Calculated properties

1. FeCo₄Ni(112̄0) surface [P3m1, #156], 3.7 Å film: HSE12 computed bandgap 0.0 eV
2. La₂PdAl₆, slab model of the (101̄0) surface, about 10 Å thick (on the ordered crystal's own axes), with In for the outermost Al: MS0 density of states within about 0.2 eV of the Fermi energy 0.426 states/eV per atom
3. Nb₂C [P3̄m1, #164]: PET-OMat-S (machine-learned potential) K_0 211 GPa
4. Mn4AlSnC2 [P-6m2]: HISS (remark: not the ground state) density of states within about 0.4 eV of the Fermi energy 0.293 states/eV per atom, spin polarisation in the vicinity of the Fermi level 17.37 %, maximum spin magnetic moment on a single atom 3.468 μB
5. ScAl₅N₆ [P3m1, #156], Nᵢ⁰, 48-atom cell: Hartree-Fock net spin magnetic moment per cell 1 μB, maximum spin magnetic moment on a single atom 0.374 μB
6. Li4Ba2As3P [Amm2]: DFT-PBEsol K_0 43 GPa
7. Mn₂Fe₃Ni₂(100) surface [C2/m, #12], 9.9 Å film: DFT-r2SCAN (remark: not the ground state) density of states within about 0.2 eV of the Fermi energy 0.874 states/eV per atom, spin polarisation in the vicinity of the Fermi level -39.11 %, maximum spin magnetic moment on a single atom 3.359 μB
8. CaMg₂Hg₃O₆ [C2/m, #12]: MACE-MPA-0+D3(BJ) (machine-learned potential) volume per atom 15 Å³/atom
9. ordered Sn₀.₇₅Ge₀.₂₅S₀.₂₅Se₁.₇₅ [Cm, #8], Sb(Se) (site 6 of 7), 1 in 21: MACE-MPA-0+D3(BJ) (machine-learned potential) substitution energy 1.1 eV
10. ordered W₀.₂₅Mo₀.₇₅S₀.₇₅Se₁.₂₅ [P1, #1]: DFT (LDA) computed largest gap near E_F 0.894 eV, computed E_LUMO − E_HOMO 0.894 eV
11. MgMnTe₂ [P4̄m2, #115]: PBEsol+U+SOC (remark: not the ground state) maximum spin magnetic moment on a single atom 4.556 μB, maximum on-site orbital magnetic moment (absolute value) 0.011 μB
12. AuSiAs [P1, #1], P(Si) (site 2 of 2), 1 in 12: vdW-DF-C09 (remark: doubtful: it includes the strain energy of another functional's geometry) substitution energy 0.2 eV